DFT results

TiV₂SnS₈ (titanium vanadium tin sulfide) (P2/m) was studied in r2SCAN+rVV10, where its electronic density of states near the Fermi level (within about 0.4 eV) equals 0.381 states/eV per atom, its spin polarisation near the Fermi level equals 78.46 % and its maximum local spin moment equals 1.251 Bohr magnetons.

the Ru-Pt-Al compound RuPt₂Al₃ (P4/mmm) was studied in vdW-DF3-opt1, where its electronic density of states near the Fermi level (within about 0.4 eV) equals 0.249 states/eV per atom.

Within HSE, Y₄Hf₃ZrAs₄ (yttrium hafnium zirconium arsenide) (C2/m) is found to have an electronic density of states near the Fermi level (within about 0.4 eV) of 0.708 states/eV per atom.

Within DFT-LDA, Au2MnGeSe4 (I-42m) is found to have an electronic density of states near the Fermi level (within about 0.4 eV) of 0.275 states/eV per atom, a spin polarisation near the Fermi level of 13.37 % and a maximum local spin moment of 3.977 Bohr magnetons.

Ga₄Al₂N₃As₃ (P4̄m2) was studied in WC, where its electronic density of states near the Fermi level (within about 0.4 eV) equals 0.144 states/eV per atom.

FeSi₂ (iron disilicide) (Fmmm) was studied in vdW-DF-cx, where its electronic density of states near the Fermi level (within about 0.4 eV) equals 0.462 states/eV per atom and its maximum local spin moment equals 0.988 Bohr magnetons.

the Nb-Co compound NbCo₅ (Cmmm) was studied in r²SCAN, where its electronic density of states near the Fermi level (within about 0.4 eV) equals 0.764 states/eV per atom, its spin polarisation near the Fermi level equals -49.94 %, its maximum zone-centre vibrational frequency of the computational cell equals 286.1 cm⁻¹ and its maximum local spin moment equals 1.753 Bohr magnetons.

Within r2SCAN+D3(BJ)+SOC, ZrScSb (zirconium scandium antimonide) (P4/nmm) is found to have an electronic density of states near the Fermi level (within about 0.4 eV) of 0.828 states/eV per atom and a mixing enthalpy with respect to P4/nmm Sc₂Sb and P4/nmm Zr₂Sb of 60.44 meV per atom.

Within GGA-PBEsol, ZnHg₅Te₆ (zinc mercury telluride) (I222) is found to have an electronic density of states near the Fermi level (within about 0.4 eV) of 0.068 states/eV per atom.

Within DFT-LDA, CoS (P4/nmm) is found to have an electronic density of states near the Fermi level (within about 0.4 eV) of 0.978 states/eV per atom and a maximum local spin moment of 0.000 Bohr magnetons.

the Ca-Mg-Au-Ga compound CaMgAu₂Ga (F222) was studied in HSE, where its electronic density of states near the Fermi level (within about 0.4 eV) equals 0.378 states/eV per atom and its maximum zone-centre vibrational frequency of the computational cell equals 263.2 cm⁻¹.

ZrSe (zirconium selenide) (P4/nmm) was studied in vdW-DF3-opt1, where its electronic density of states near the Fermi level (within about 0.4 eV) equals 0.609 states/eV per atom.

the La-Ag-Au-Al compound La₈AgAuAl₂ (I4/mmm) was studied in BEEF-vdW, where its electronic density of states near the Fermi level (within about 0.4 eV) equals 1.224 states/eV per atom.

Within r²SCAN, PdPt2Te3Se3 (R3) is found to have an electronic density of states near the Fermi level (within about 0.4 eV) of 0.361 states/eV per atom.

the Rh-Pt compound Rh₅Pt (P4/mmm) was studied in rVV10, where its electronic density of states near the Fermi level (within about 0.4 eV) equals 1.464 states/eV per atom.

ordered Si₀.₅Ge₀.₅ (Iba2) was studied in BEEF-vdW, where its electronic density of states near the Fermi level (within about 0.4 eV) equals 0.169 states/eV per atom and its maximum zone-centre vibrational frequency of the computational cell equals 403.4 cm⁻¹.

Within DFT-LDA, PbGe₃Si₈ (P3m1) is found to have an electronic density of states near the Fermi level (within about 0.4 eV) of 0.088 states/eV per atom.

Ga3AlSb3N (Pmm2) was studied in r2SCAN+SOC, where its electronic density of states near the Fermi level (within about 0.4 eV) equals 0.109 states/eV per atom.

Ba₂RuCdO₆ (barium ruthenium cadmium oxide) (C2/m) was studied in r²SCAN, where its electronic density of states near the Fermi level (within about 0.4 eV) equals 0.356 states/eV per atom, its spin polarisation near the Fermi level equals 98.53 %, its maximum zone-centre vibrational frequency of the computational cell equals 743.4 cm⁻¹ and its maximum local spin moment equals 1.204 Bohr magnetons.

the Hf-V-Rh compound Hf₂VRh₉ (P3̄m1) was studied in GGA-PBEsol, where its electronic density of states near the Fermi level (within about 0.4 eV) equals 0.818 states/eV per atom, its G_H equals 140.7 GPa, its Hill-averaged Young's modulus equals 357.1 GPa, its maximum zone-centre vibrational frequency of the computational cell equals 255.2 cm⁻¹, its mixing enthalpy with respect to Pm3̄m VRh₃ and Pm3̄m HfRh₃ equals 8.797 meV per atom and its polycrystalline Poisson's ratio ν (Hill average) equals 0.269.

Within GGA-PBEsol, NiMo₃Se₈ (nickel molybdenum selenide) (R3̄) is found to have an electronic density of states near the Fermi level (within about 0.4 eV) of 0.616 states/eV per atom, a spin polarisation near the Fermi level of -12.80 %, a G_H of 54.08 GPa, a Hill-averaged Young's modulus of 140.0 GPa, a stiffness matrix element C11 of 181.6 GPa and a stiffness matrix element C12 of 82.48 GPa.

Within rVV10, TaWNb₂S₈ (tantalum tungsten niobium sulfide) (P3m1) is found to have an electronic density of states near the Fermi level (within about 0.4 eV) of 0.540 states/eV per atom, a G_H of 25.25 GPa, a Hill-averaged Young's modulus of 65.67 GPa, a stiffness matrix element C11 of 180.9 GPa, a stiffness matrix element C12 of 62.05 GPa and a stiffness matrix element C13 of 11.31 GPa.

Within HSE, Ti₄Si₃GeS₄ (I4̄2m) is found to have an electronic density of states near the Fermi level (within about 0.4 eV) of 0.178 states/eV per atom.

the Y-Pd-Au-Ag compound YPdAuAg (F222) was studied in SG4, where its electronic density of states near the Fermi level (within about 0.4 eV) equals 0.403 states/eV per atom.